First-principles data

LAK on r2SCAN geometries predicts that CdTe (F-43m) at a substitutional In doping level of 2.3×10²⁰ cm⁻³ (Cd-site dopant fraction x = 1.56%) (ordered neutral dopants, r2SCAN+rVV10 lattice parameters of the pristine host, spin-orbit coupling neglected) (remark: not checked against measurements; its carriers are neither clearly free nor bound) has a percentage contribution of indium to the conduction band minimum (CBM) of 6.3 % and an exchange splitting of the conduction band minimum (minority minus majority spin) of 0.043 eV.